We ran B3LYP-D4/C-PCM with no outer waters on aqueous [RuF2(OH)2(H2O)2] (octahedral, triplet) and found that its O-H bond length of the most positive H is 0.973 Å, its zero-point energy is 217.3 kJ/mol and its coordination number of Ru is 6.
When the gas-phase dissociative electron attachment e⁻ + Ge(OEt) → Ge + OEt⁻ is calculated with ωB97M-V//ωB97X-D3(BJ) (remark: not checked against measurements; an atom's spin-orbit lowering may be too small), the thermochemical threshold energy at 0 K is 2.06 eV.
When an O atom (bonded to 2 In and 2 Zn; 2.94 Å from the defect) at an O vacancy (charge +2; the missing O was bonded to 3 In; nearest metals In at 2.3 Å, In at 2.5 Å, In at 3.0 Å, In at 3.2 Å and In at 3.3 Å) in amorphous indium gallium zinc oxide with an atomic ratio of In:Ga:Zn = 5:1:6 is calculated with r2SCAN meta-GGA (remark: not checked against measurements; a learned potential made the glass; includes a lasting rearrangement of the glass; without the cell's charged background, about 0.2 eV higher per unit of positive charge; with the core hole its sign may differ), the initial-state O 1s binding-energy shift (relative to its element's mean in the defect-free film) is 0.23 eV and the initial-state O 1s binding-energy shift (relative to the same atom without the defect) is 0.21 eV.
When SiClF(ads) → SiF(ads) + Cl(ads) on Si-terminated Mo5Si3(110) is calculated with r2SCAN+rVV10//rev-vdW-DF2 (remark: not checked against measurements), the reaction energy (each species adsorbed separately) is -0.25 eV.
We ran r2SCAN on r2SCAN+rVV10 geometries on a Cl atom (bonded to Ta, and to Hf of the surface) of intact adsorbed TaCl5 on HfO2 (amorphous, 6.7 surface OH per nm²) (surface coverage 0.84 nm⁻²) (remark: one small patch, and a learned potential made the glass; a bond of the surface opens) and found that its Bader charge of Cl (ground state) is -0.66 e, its Bader charge of Cl (with the core hole, counting its charge) is 0.03 e and its adsorbate's gain of Bader electrons with the core hole (which overstates the charge transfer) is 0.15.
We ran r2SCAN+rVV10//rev-vdW-DF2 on the surface reaction Al(CH3)2Cl* + TiBr4* → Al(CH3)2BrCl* + TiBr3* on the Al-terminated γ-TiAl(110) surface (remark: the same calculation in rev-vdW-DF2 missed its lab check; the energy of spin polarization is rev-vdW-DF2's; the program warned about an electronic state; close to its periodic image, so may depend on the cell's size; only an estimate, as no saddle converged; the slab's lower magnetic state isn't used; further bonds break past the saddle) and found that its activation barrier from the separately adsorbed reactants is 1.06 eV.
When a peroxo defect of charge +2 arising from hole self-trapping in noncrystalline Ga-Zn oxide (Ga:Zn molar ratio 1:1) (on atoms within a few Å of an O site at the top of the valence band, originally bonded to Zn at 1.91 Å, Zn at 1.99 Å, Zn at 2.02 Å, Zn at 2.05 Å, Fermi level at the conduction band minimum, against the perfect film) is calculated with HSE06 (relaxed in HSE06) (remark: a learned potential made the glass; not checked against measurements, and a related check on crystals missed; one site in one model), the formation energy (charge +2) is 4.88 eV.
We ran r2SCAN meta-GGA on O interstitial in 2:1:3 (In:Ga:Zn) amorphous In-Ga-Zn oxide (at a site where it rests at charge 0 as a peroxide ion, with O bonded to Zn at 2.14 Å, In at 2.27 Å, In at 2.34 Å, and O bonded to Zn at 2.06 Å, Zn at 2.07 Å, Ga at 2.23 Å, Fermi level at the conduction band minimum, against ½O2) (remark: a learned potential made the glass; not checked against measurements, and a related check on crystals missed; a single hole may be bound too weakly; one site in one model) and found that its formation energy (charge -1) is 0.19 eV.
We ran r2SCAN meta-GGA on a B vacancy defect (Vac_{B}) in cubic BAs in F-43m, No. 216 (total magnetic moment 1 μB for q = -2 and 0 μB for q = -3) (remark: such barriers missed their lab check, and real ones can be far lower) and found that its classical capture barrier from the configuration-coordinate curves (electron capture at charge -2) is 0.00 eV and its Marcus capture barrier (electron capture at charge -2) is 0.00 eV.
When the reaction NH3(g) + H* → NH2* + H2(g) (exchange with a surface group; the molecule's H atom bonds to the surface group's H atom, and the rest of the molecule stays on the surface) at a surface Al atom on otherwise clean AlN(10-10) (1.23 nm² cell) is calculated with r2SCAN+rVV10, the zero-point correction to the adsorption energy before reaction is 0.13 eV and the zero-point correction to the reaction energy (from the separated reactants to the separated products) is -0.16 eV.
When bis(ethylbenzene)molybdenum adsorbed on a full inhibitor layer of (dimethylamino)trimethylsilane (bound by SiMe3(NMe2) → SiC5H14N* + ½ H2; 2.0 per nm²) on clean W(110) surface (surface cell area 1.48 nm², p = 10 Pa) is calculated with transition-state theory on r2SCAN+rVV10 (remark: not checked against measurements; a structure isn't fully relaxed; with estimated vibrations), the log10 of the equilibrium fractional coverage by the intact molecule, ignoring reactions (250 °C) is -8.0.
When decomposition of adsorbed SiH3OH to adsorbed SiH3 and adsorbed OH on the Mo(110) surface is calculated with rev-vdW-DF2 (remark: not checked against measurements), the reaction energy (each species adsorbed separately) is -0.30 eV.
We ran r2SCAN with spin–orbit coupling + Boltzmann transport with a constant mean free path on LaIr2As2 in P4/nmm, No. 129 (r2SCAN-relaxed structure) (remark: the same calculation in r2SCAN missed its lab check) and found that its apparent carrier density from the size of the mean Hall coefficient at 295 K is 2.34 ×10²² cm⁻³ and its Hall mobility at 295 K per nm of mean free path is 1.27 cm²/(V s).
We ran B2GP-PLYP-D3(BJ)//ωB97X-D3(BJ) on gaseous MoMeF4⁻ (triplet, anion of: tetrafluoro(methyl)molybdenum) (remark: the singlet is spin-contaminated, so the true gap is probably about twice this) and found that its electronic energy of the singlet relative to the triplet is 0.42 eV.
We ran harmonic transition-state theory on rev-vdW-DF2 on the reaction RhCp(CO)2* → Rh(CO)2* + (Cp)* on Rh(211) (remark: this method missed its lab check on barriers; a bond is so stretched that an adsorbate may be little more than its pieces; it probably has a faster way to split; no saddle was found on the path) and found that its log10 of the forward rate constant in s⁻¹ (200 °C) is 10.7, its log10 of the forward rate constant in s⁻¹ (300 °C) is 11.4 and its log10 of the forward rate constant in s⁻¹ (400 °C) is 11.9.
We ran r2SCAN meta-GGA on Cl at the Cu/TaN coincidence phase boundary, (111) plane of Cu against the N-terminated (0001) plane of WC-type TaN (most stable site, solute coverage 1 atom per 0.66 nm², 4:3 coincidence cell, 30° rotation, TaN strained -0.6% and -0.6%) (remark: an idealized interface, with no sites tried inside the TaN) and found that its shortest Cl-Cu distance from the solute is 2.25 Å, its shortest Cl-N distance from the solute is 2.71 Å, its Bader charge of the Cl solute is -0.57 e and its Voronoi volume of the Cl solute is 12.1 Å³.
When the aqueous cleavage of the Si-N bond of SiH-NH at a corner of the cage Si4(NH)6, whose other corners bear H (a cluster model of silicon nitride) by acid hydrolysis with H3O⁺ (extra explicit waters: 3, etchant: 1 M, mechanism: associative) is calculated with ωB97M-V/SMD//B3LYP-D4 (remark: this method missed its lab check; no saddle was found, so a constrained structure stands in for it), the Gibbs energy of the first transition state relative to the separated reactants (Si-O forms, 25 °C) is -2.7 kJ/mol.
We ran B3LYP-D4/C-PCM on the intermediate in the aqueous cleavage of the Si-N bond of Si(OH)3-NHSiH3 (a cluster model of silicon nitride) by H3PO4 with H3O⁺ (3 further explicit waters, etchant at 1 mol/L, its parts already together, associative path; at this point: adduct) and found that its Si-N distance (bond to the leaving group) is 1.988 Å.
When the gas-phase reaction Ru(acac)2(CO)2 → Ru(acac)2(CO) + CO (acac: acetylacetonate) is calculated with CCSD(T)//PBE0-D3(BJ) (remark: the same calculation in ωB97M-V missed its lab check), the reaction enthalpy at 298 K is 166.7 kJ/mol.
We ran DD-PBE0 on HSE06 geometries on a Fe interstitial defect (Fe_{i}) in α-quartz SiO2 in P3221, No. 154 (charge +1, spin 3/2, about C2 symmetry, nucleus: Si with 4 O at 1.60 to 1.65 Å, 2.94 Å from the atom with the most spin, mean of 2 alike) (remark: the isotropic part lacks core polarization) and found that its isotropic ²⁹Si hyperfine coupling a is -0.44 MHz and its axial ²⁹Si hyperfine coupling b (A∥ = a + 2b) is -0.59 MHz.
When a top Hf atom (originally bonded to 6 F) carrying 3 CH3 (the surface has 3 F fewer) on amorphous form of HfOF2 (lateral cell area of 1.39 nm²) is calculated with r2SCAN+rVV10 (remark: one site of one small amorphous model), the Bader charge of the Hf atom is 2.47 e, the total Bader charge of the ligands is -1.55 e, the outward displacement of the Hf atom is -0.01 Å, the length of the Hf atom's shortest bond to the surface is 2.08 Å and the number of the Hf atom's remaining bonds to the surface is 3.
When an In atom (neighbours O at 2.05, 2.10, 2.12, 2.15 and 2.25 Å; nearest metal Ga at 3.02 Å; 2.12 Å from the defect) at an O vacancy (charge +2; the missing O was bonded to 1 In, 1 Ga and 2 Zn; nearest metals Ga at 1.9 Å, In at 2.1 Å, Zn at 2.5 Å, Zn at 2.5 Å and In at 3.7 Å) in a-InGaZnO4 cooled at a rate of 3 × 10¹² K/s is calculated with HSE06 on r2SCAN geometries (remark: such values missed their lab check, which had only other elements; a learned potential made the glass), the quadrupole coupling C_Q of ¹¹⁵In is -118 MHz and the field-gradient asymmetry η is 0.44.
We ran r2SCAN + T-matrix and Boltzmann transport on substitutional Mn on the C site in zincblende SiC (+2 charge state with 3 unpaired spins, manganese displaced to an interstitial-like position next to its vacated site, excluding scattering by free carriers) (remark: this method missed its lab check on dopants that give free carriers; the defect's scattering is probably a little low; leaves out scattering by the defect's spin or reorientation; may not be converged in the phonon mesh) and found that its lattice thermal conductivity at 300 K (1e17 defects/cm³) is 502 W/(m K), its lattice thermal conductivity at 300 K (1e18 defects/cm³) is 478 W/(m K), its lattice thermal conductivity at 300 K (1e19 defects/cm³) is 360 W/(m K) and its lattice thermal conductivity at 300 K (1e20 defects/cm³) is 177 W/(m K).
We ran GGA-PBEsol on polar orthorhombic ZrO2 (space group 29) with cation-site Ba at 3.12% and compensating O vacancies on 1.56% of the O sublattice (Zr31BaO63 SQS (one configuration), (111) film strained biaxially by -1%, collective polarization reversal, anions crossing the cation planes, Pbcm-mediated) (remark: the same calculation in r2SCAN+rVV10 missed its lab check; real films switch at far lower fields) and found that its intrinsic coercive field from the path's steepest slope (forward) is 15.7 MV/cm and its intrinsic coercive field from the path's steepest slope (backward) is 14.9 MV/cm.
We ran r2SCAN with spin–orbit coupling + Boltzmann transport with a constant relaxation time on Ni3Sn in Pmmn, No. 59 (DFT-r2SCAN optimised structure, a_0 < c_0 < b_0) (remark: the same calculation in r2SCAN missed its lab check on Hall coefficients for a constant mean free path; the mean Hall coefficient's sign depends on the scattering that is assumed) and found that its ordinary weak-field Hall coefficient at 295 K (negative if electron-like) (field along a) is 0.171 ×10⁻¹⁰ m³/C, its ordinary weak-field Hall coefficient at 295 K (negative if electron-like) (field along b) is -0.167 ×10⁻¹⁰ m³/C, its ordinary weak-field Hall coefficient at 295 K (negative if electron-like) (field along c) is 0.671 ×10⁻¹⁰ m³/C and its ordinary weak-field Hall coefficient at 295 K (negative if electron-like) (averaged over directions) is 0.225 ×10⁻¹⁰ m³/C.
When V_O near the a-HfO2/a-InGa3Zn2O8 interface (1.7 Å into the amorphous InGa3Zn2O8 from interface 2, total charge +1, reaction: H in the O vacancy → the vacancy + H on a nearby anion) is calculated with r2SCAN meta-GGA (remark: one path at one site in one model; not checked against measurements), the forward barrier is 1.43 eV, the reverse barrier is 1.59 eV and the reaction energy (final less initial state) is -0.17 eV.
We ran ωB97M-V/SMD//B3LYP-D4 on the aqueous cleavage of the Si-O bond of Si-OH at a corner of the cage Si4O6, whose other corners bear H (a cluster model of SiO2) by F⁻ (extra explicit waters: 3, etchant: 1 M, mechanism: associative) (remark: this method missed its lab check) and found that its electronic energy of the third intermediate relative to the separated reactants (adduct) is -70.8 kJ/mol and its electronic energy of the fourth transition state relative to the separated reactants (Si-O breaks) is -58.5 kJ/mol.
We ran r2SCAN+rVV10 on Si(100)-(2×1), with one Cl on each dimer atom (1.18 nm² cell) and found that its highest occupied level of the slab (relative to vacuum) is -6.19 eV and its lowest unoccupied level of the slab (relative to vacuum) is -4.91 eV.
When H interstitial in 2:3:1 (In:Ga:Zn) amorphous In-Ga-Zn oxide (charge: -1, geometry: hydroxyl, O–Ga: 1.94 Å, O–Zn: 2.04 Å, H to next O: 1.83 Å) is calculated with r2SCAN meta-GGA (remark: a learned potential made the glass; this method's wavenumbers just missed their lab check), the harmonic O-H stretch wavenumber is 3411 cm-1, the O-H bond length is 0.981 Å and the Bader charge of H is 0.62 e.
We ran ωB97X-D3(BJ) on gaseous Hf(OSi(OSiH3)2(cyclo[CHCHCHCHCH]))Cl3 and found that its dipole moment is 3.51 D.
We ran LAK on r2SCAN geometries on an O atom (bonded to 1 In, 2 Ga and 1 Zn; 3.68 Å from the defect) at interstitial H (charge +1; as a hydroxyl; nearest metals Ga at 2.3 Å, Zn at 2.7 Å, In at 2.7 Å, Ga at 2.9 Å and In at 2.9 Å) in amorphous In-Ga-Zn oxide (In:Ga:Zn = 1:3:2) (remark: such values missed their lab check; a learned potential made the glass) and found that its quadrupole coupling C_Q of ¹⁷O is -3.11 MHz.
When one Zr atom on unsupported perfect graphene (TS for passing through the sheet) is calculated with r2SCAN+rVV10 (remark: the spin state depends on the k-mesh), the Hirshfeld moment of Zr is 0.00 μB and the net spin moment is 1.03 μB.